Relaxed structures from a DFT study of an SnS-type monolayer of SiS

They can include metastable forms, forms that only their symmetry keeps from distorting, and reference structures, such as a clean host or a free molecule. Many lattices were held, and may come from another functional.

A free-standing sheet (2 S and 2 Si atoms), relaxed in r2SCAN+rVV10 with the lattice free:
4
Lattice="4.7267 0 0 0 3.325 0 0 0 17" pbc="T T F"
Si 3 1.662 7.245
S 4.52 0 7.581
S 2.156 1.662 9.419
Si 0.637 0 9.755

A free-standing sheet (2 S and 2 Si atoms), relaxed in r2SCAN+rVV10:
4
Lattice="4.7267 0 0 0 3.325 0 0 0 17" pbc="T T F"
S 0.215 0 7.369
Si 2.578 1.662 7.491
Si 0.215 0 9.509
S 2.578 1.662 9.631

A free-standing sheet (2 S and 2 Si atoms), relaxed in r2SCAN+rVV10:
4
Lattice="4.7267 0 0 0 3.325 0 0 0 17" pbc="T T F"
Si 3 1.663 7.224
S 4.52 0 7.56
S 2.156 1.663 9.399
Si 0.637 0 9.734

A free-standing sheet (2 S and 2 Si atoms), relaxed in r2SCAN+rVV10:
4
Lattice="4.7267 0 0 0 3.325 0 0 0 17" pbc="T T F"
Si 1.825 1.662 7.155
S 0.286 0 7.605
S 2.507 1.662 9.395
Si 0.968 0 9.845

A free-standing sheet (2 S and 2 Si atoms), relaxed in r2SCAN+rVV10:
4
Lattice="4.7267 0 0 0 3.325 0 0 0 17" pbc="T T F"
S 1.605 0 7.132
Si 2.821 1.662 8.224
Si 4.698 0 8.776
S 1.188 1.662 9.868

A free-standing sheet (2 S and 2 Si atoms), relaxed in r2SCAN+rVV10 with the lattice free:
4
Lattice="3.7552 0 0 0 3.7552 0 0 0 17" pbc="T T F"
S 0.171 0 7.386
Si 2.048 1.878 7.386
Si 0.171 0 9.614
S 2.048 1.878 9.614

A free-standing sheet (2 S and 2 Si atoms), relaxed in r2SCAN+rVV10 with the lattice free:
4
Lattice="3.8071 0.0006 0 0.0006 3.8071 0 0 0 17" pbc="T T F"
Si 2.204 2.031 7.341
S 0.047 3.68 7.429
S 1.95 1.777 9.571
Si 0.3 0.127 9.659

A free-standing sheet (2 S and 2 Si atoms), relaxed in r2SCAN+rVV10:
4
Lattice="4.7267 0 0 0 3.325 0 0 0 17" pbc="T T F"
S 0.215 3.068 7.431
Si 2.578 1.919 7.471
Si 0.215 0.257 9.529
S 2.578 1.406 9.569

A free-standing sheet (2 S and 2 Si atoms), relaxed in r2SCAN+rVV10 while held at one point of the path of reversal:
4
Lattice="4.7267 0 0 0 3.325 0 0 0 17" pbc="T T F"
Si 1.823 1.662 7.133
S 0.285 0 7.586
S 2.508 1.662 9.372
Si 0.971 0 9.826

A free-standing sheet (2 S and 2 Si atoms), relaxed in r2SCAN with the lattice free:
4
Lattice="4.7934 0 0 0 3.3288 0 0 0 17" pbc="T T F"
Si 3.055 1.664 7.246
S 4.571 0 7.59
S 2.174 1.664 9.41
Si 0.658 0 9.754

A free-standing sheet (2 S and 2 Si atoms), relaxed in r2SCAN:
4
Lattice="4.7934 0 0 0 3.3288 0 0 0 17" pbc="T T F"
S 0.218 0 7.374
Si 2.615 1.664 7.5
Si 0.218 0 9.5
S 2.615 1.664 9.626

A free-standing sheet (2 S and 2 Si atoms), relaxed in r2SCAN:
4
Lattice="4.7934 0 0 0 3.3288 0 0 0 17" pbc="T T F"
Si 3.055 1.665 7.225
S 4.571 0 7.57
S 2.174 1.664 9.388
Si 0.659 0 9.733

A free-standing sheet (2 S and 2 Si atoms), relaxed in r2SCAN:
4
Lattice="4.7934 0 0 0 3.3288 0 0 0 17" pbc="T T F"
Si 1.845 1.664 7.157
S 0.307 0 7.6
S 2.526 1.664 9.4
Si 0.987 0 9.843

A free-standing sheet (2 S and 2 Si atoms), relaxed in r2SCAN:
4
Lattice="4.7934 0 0 0 3.3288 0 0 0 17" pbc="T T F"
S 1.741 0 7.126
Si 2.867 1.664 8.245
Si 4.759 0 8.755
S 1.091 1.664 9.874

A free-standing sheet (2 S and 2 Si atoms), relaxed in r2SCAN with the lattice free:
4
Lattice="3.7685 0 0 0 3.7685 0 0 0 17" pbc="T T F"
S 0.171 0 7.386
Si 2.056 1.884 7.389
Si 0.171 0 9.611
S 2.056 1.884 9.614

A free-standing sheet (2 S and 2 Si atoms), relaxed in r2SCAN with the lattice free:
4
Lattice="3.8258 -0.0007 0 -0.0007 3.8258 0 0 0 17" pbc="T T F"
Si 2.219 2.045 7.342
S 0.041 3.694 7.431
S 1.954 1.78 9.569
Si 0.306 0.132 9.658

A free-standing sheet (2 S and 2 Si atoms), relaxed in r2SCAN:
4
Lattice="4.7934 0 0 0 3.3288 0 0 0 17" pbc="T T F"
Si 2.615 1.971 7.478
S 0.218 3.022 7.461
Si 0.218 0.307 9.522
S 2.615 1.358 9.539

A free-standing sheet (2 S and 2 Si atoms), relaxed in r2SCAN while held at one point of the path of reversal:
4
Lattice="4.7934 0 0 0 3.3288 0 0 0 17" pbc="T T F"
Si 1.842 1.664 7.135
S 0.306 0 7.581
S 2.527 1.664 9.377
Si 0.99 0 9.824

A free-standing sheet (2 S and 2 Si atoms), relaxed in PBEsol with the lattice free:
4
Lattice="4.5546 0 0 0 3.3133 0 0 0 17" pbc="T T F"
Si 2.843 1.657 7.273
S 4.403 0 7.526
S 2.126 1.657 9.474
Si 0.565 0 9.727

A free-standing sheet (2 S and 2 Si atoms), relaxed in PBEsol:
4
Lattice="4.5546 0 0 0 3.3133 0 0 0 17" pbc="T T F"
S 0.207 0 7.336
Si 2.484 1.657 7.489
Si 0.207 0 9.511
S 2.484 1.657 9.664

A free-standing sheet (2 S and 2 Si atoms), relaxed in PBEsol:
4
Lattice="4.5546 0 0 0 3.3133 0 0 0 17" pbc="T T F"
Si 2.843 1.657 7.252
S 4.403 0 7.506
S 2.126 1.657 9.453
Si 0.565 0 9.706

A free-standing sheet (2 S and 2 Si atoms), relaxed in PBEsol:
4
Lattice="4.5546 0 0 0 3.3133 0 0 0 17" pbc="T T F"
S 0.475 0 7.317
Si 2.131 1.657 7.376
Si 0.56 0 9.624
S 2.216 1.657 9.683

A free-standing sheet (2 S and 2 Si atoms), relaxed in PBEsol:
4
Lattice="4.5546 0 0 0 3.3133 0 0 0 17" pbc="T T F"
S 1.505 0 7.11
Si 2.728 1.657 8.212
Si 4.518 0 8.788
S 1.186 1.657 9.89

A free-standing sheet (2 S and 2 Si atoms), relaxed in PBEsol with the lattice free:
4
Lattice="3.7002 0 0 0 3.7002 0 0 0 17" pbc="T T F"
S 0.168 0 7.348
Si 2.018 1.85 7.412
Si 0.168 0 9.588
S 2.018 1.85 9.652

A free-standing sheet (2 S and 2 Si atoms), relaxed in PBEsol with the lattice free:
4
Lattice="3.7239 0.0035 0 0.0035 3.7239 0 0 0 17" pbc="T T F"
Si 2.12 1.951 7.394
S 0.086 3.637 7.362
Si 0.256 0.087 9.606
S 1.946 1.777 9.638

A free-standing sheet (2 S and 2 Si atoms), relaxed in PBEsol:
4
Lattice="4.5546 0 0 0 3.3133 0 0 0 17" pbc="T T F"
S 0.207 3.192 7.345
Si 2.484 1.778 7.485
Si 0.207 0.121 9.515
S 2.484 1.536 9.655

A free-standing sheet (2 S and 2 Si atoms), relaxed in PBEsol while held at one point of the path of reversal:
4
Lattice="4.5546 0 0 0 3.3133 0 0 0 17" pbc="T T F"
S 0.474 0 7.334
Si 2.131 1.656 7.392
Si 0.561 0.001 9.642
S 2.217 1.657 9.699

A free-standing sheet (2 S and 2 Si atoms), relaxed in LDA with the lattice free:
4
Lattice="4.4613 0 0 0 3.3012 0 0 0 17" pbc="T T F"
Si 2.772 1.651 7.277
S 4.325 0 7.524
S 2.095 1.651 9.476
Si 0.542 0 9.723

A free-standing sheet (2 S and 2 Si atoms), relaxed in LDA:
4
Lattice="4.4613 0 0 0 3.3012 0 0 0 17" pbc="T T F"
S 0.203 0 7.346
Si 2.433 1.651 7.478
Si 0.203 0 9.522
S 2.433 1.651 9.654

A free-standing sheet (2 S and 2 Si atoms), relaxed in LDA:
4
Lattice="4.4613 0 0 0 3.3012 0 0 0 17" pbc="T T F"
Si 2.772 1.651 7.255
S 4.325 0 7.504
S 2.094 1.651 9.455
Si 0.542 3.301 9.704

A free-standing sheet (2 S and 2 Si atoms), relaxed in LDA:
4
Lattice="4.4613 0 0 0 3.3012 0 0 0 17" pbc="T T F"
S 0.427 0 7.341
Si 2.084 1.651 7.365
Si 0.552 0 9.635
S 2.209 1.651 9.659

A free-standing sheet (2 S and 2 Si atoms), relaxed in LDA:
4
Lattice="4.4613 0 0 0 3.3012 0 0 0 17" pbc="T T F"
S 1.448 0 7.111
Si 2.675 1.651 8.198
Si 4.422 0 8.802
S 1.188 1.651 9.889

A free-standing sheet (2 S and 2 Si atoms), relaxed in LDA with the lattice free:
4
Lattice="3.6781 0 0 0 3.6781 0 0 0 17" pbc="T T F"
S 0.167 0 7.356
Si 2.006 1.839 7.41
Si 0.167 0 9.59
S 2.006 1.839 9.644

A free-standing sheet (2 S and 2 Si atoms), relaxed in LDA with the lattice free:
4
Lattice="3.6995 0.0025 0 0.0025 3.6995 0 0 0 17" pbc="T T F"
Si 2.104 1.936 7.392
S 0.085 3.614 7.37
Si 0.253 0.085 9.608
S 1.934 1.766 9.63

A free-standing sheet (2 S and 2 Si atoms), relaxed in LDA:
4
Lattice="4.4613 0 0 0 3.3012 0 0 0 17" pbc="T T F"
S 0.203 3.201 7.352
Si 2.433 1.751 7.475
Si 0.203 0.1 9.525
S 2.433 1.551 9.648

A free-standing sheet (2 S and 2 Si atoms), relaxed in LDA while held at one point of the path of reversal:
4
Lattice="4.4613 0 0 0 3.3012 0 0 0 17" pbc="T T F"
S 0.422 0.001 7.343
Si 2.08 1.651 7.362
Si 0.557 3.3 9.637
S 2.214 1.65 9.656

A free-standing sheet (8 S and 8 Si atoms), loosely relaxed in r2SCAN+rVV10:
16
Lattice="9.4535 0 0 0 6.6499 0 0 0 17" pbc="T T F"
S 5.865 0.587 6.98
S 1.146 5.986 6.971
Si 3.145 2.513 7.139
Si 7.865 4.058 7.14
S 0.025 2.719 7.927
S 4.752 3.855 7.934
Si 1.713 4.16 7.949
Si 6.438 2.41 7.958
Si 1.279 0.176 8.957
Si 6.006 6.394 8.966
S 2.905 1.567 9.177
S 7.636 5.01 9.177
S 6.806 1.577 9.962
S 2.079 4.995 9.956
Si 9.345 1.816 10.06
Si 4.605 4.755 10.066

A free-standing sheet (8 S and 8 Si atoms), loosely relaxed in r2SCAN+rVV10:
16
Lattice="9.4535 0 0 0 6.6499 0 0 0 17" pbc="T T F"
Si 2.176 0.218 6.947
Si 6.895 3.155 6.944
S 9.091 6.627 7.048
S 4.367 3.398 7.052
S 0.467 3.406 7.83
S 5.193 6.62 7.832
Si 8.294 4.794 8.044
Si 3.568 5.229 8.05
Si 8.726 0.809 9.055
S 2.313 1.119 9.08
S 7.04 2.256 9.078
Si 3.999 2.563 9.06
Si 5.43 0.915 9.871
Si 0.699 2.459 9.869
S 3.43 4.389 10.036
S 8.156 5.635 10.031
